Simulation summary

PBEsol+DMFT run on monoclinic La2WMoC3 [Cm, no. 8] finished: maximum PM-phase persistent d-shell moment = 0.099 μB, largest instantaneous d-shell magnetic moment = 1.737 μB
PBEsol+DMFT run on Mg4FeRh5 [P4/mmm], (101) surface, 6.0 Å film finished: maximum PM-phase persistent d-shell moment = 2.987 μB, largest instantaneous d-shell magnetic moment = 3.121 μB
PBEsol+DMFT run on cubic Hf2Ru6C [Fm-3m, no. 225] finished: maximum PM-phase persistent d-shell moment = 0.099 μB, largest instantaneous d-shell magnetic moment = 1.522 μB, quasiparticle mass enhancement = 1.149
PBEsol+DMFT run on rhombohedral Co3PdNi [R3m, no. 160], substitutional Fe impurity at the Co site (next to 9 Co and 3 Ni), 16.7% Fe doping finished: maximum PM-phase persistent d-shell moment = 1.983 μB, largest instantaneous d-shell magnetic moment = 2.472 μB
PBEsol+DMFT run on trigonal RuCoAg2 [P-3m1, no. 164] finished: maximum PM-phase persistent d-shell moment = 1.264 μB, largest instantaneous d-shell magnetic moment = 1.813 μB
PBEsol+DMFT run on triclinic MnBiVO5 [P1, no. 1] finished: maximum PM-phase persistent d-shell moment = 4.822 μB, largest instantaneous d-shell magnetic moment = 4.841 μB
PBEsol+DMFT run on trigonal Y3Rh2AgIn3 [P31m, no. 157] finished: maximum PM-phase persistent d-shell moment = 0.033 μB, largest instantaneous d-shell magnetic moment = 1.171 μB
PBEsol+DMFT run on orthorhombic HfTi3Mn3Ir [Pmmm, no. 47] finished: maximum PM-phase persistent d-shell moment = 0.432 μB, largest instantaneous d-shell magnetic moment = 1.940 μB, quasiparticle mass enhancement = 1.391